DFT results

## CuI in P-3m1
HSE06+D3 results
calculated band gap E$_{g}$: 2.94 eV
experiment: CuI (F-43m): band gap = 3.1 eV (approximate value)

## Y5HfN6 in C2/m, (010) surface, 15.2 Å film
r²SCAN results
average nearest-neighbor distance: 2.292 Å
extent of the slab's atomic coordinates along the surface normal: 13.50 Å
shortest interatomic distance: 2.086 Å

## AlInAuCuTe$_{4}$ in C2, No. 5
HSE06 results
calculated band gap E$_{g}$: 0.79 eV

## α-Sn in Fd-3m, Ti substituting for Sn, 1 in 32
optB88-vdW results
DOS near E$_{F}$ (about ±0.4 eV): 0.234 states/eV per atom

## CaV2O5 in Pmmn, Ta substituting for V, 1 in 8
r2SCAN+rVV10 results
remark: doubtful: it includes the strain energy of another functional's geometry
ΔE$_{sub}$: -0.06 eV

## ZnRhRuTi, thin film exposing the (110) face, about 8 Å thick
PBEsol results
WF: 4.64 eV

## Cu$_{4}$AuLa in F$\bar{4}$3m, No. 216, neutral Cu on the Au site, 24-atom cell, from the pure elements
WC results
remark: doubtful: it includes the strain energy of another functional's geometry
E$_{form}$: 1.23 eV

## VMn2Al5 in I4/mmm, (100) surface, 5.7 Å film
r²SCAN results
remark: doubtful
DOS near E$_{F}$ (about ±0.2 eV): 0.515 states/eV per atom
spin polarisation in the vicinity of the Fermi level: -16.31 %
largest atomic spin magnetic moment: 3.499 μ_B

## CaP$_{4}$ in P2$_{1}$/c, No. 14, (010) facet, 5.2 Å film
vdW-DF3-opt2 results
valence band maximum below the vacuum level: 5.29 eV

## MgLi$_{2}$Cl$_{4}$ in Cmmm, No. 65, Sb atom occupying a Mg lattice site, 1 in 4
HSE06 results
remark: doubtful: it includes the strain energy of another functional's geometry
ΔE$_{sub}$: 5.59 eV

## ZnPVO$_{5}$ in C2/c, No. 15, neutral vacant Zn site, 32-atom cell
HSE06 results
calculated maximum gap around the Fermi energy: 0.958 eV
calculated energy gap between occupied and unoccupied states: 0.958 eV
total spin magnetic moment of the cell: 6 μ_B
largest atomic spin magnetic moment: 1.281 μ_B

## GaCuZr in Pnma, No. 62, (100) facet, 9.7 Å film
r2SCAN+SOC results
DOS near E$_{F}$ (about ±0.2 eV): 0.863 states/eV per atom

## SnZn$_{2}$Sc$_{2}$, thin film exposing the (100) face, about 10 Å thick (on the ordered crystal's own axes)
v2-sregTM results
WF: 3.59 eV

## NiPdScSi$_{3}$ in C2/m, No. 12
r²SCAN results
DOS near E$_{F}$ (about ±0.4 eV): 0.368 states/eV per atom

## Ga$_{2}$Pd$_{3}$Ba in P6/mmm, No. 191, neutral vacant Ga site, 36-atom cell
HISS results
DOS near E$_{F}$ (about ±0.4 eV): 0.239 states/eV per atom

## Zr$_{3}$La$_{4}$O$_{12}$ in R$\bar{3}$, No. 148, neutral vacant Zr site (site 1 of 2), 38-atom cell, from the pure elements
r2SCAN+D3(BJ)-ATM results
E$_{form}$: 17.28 eV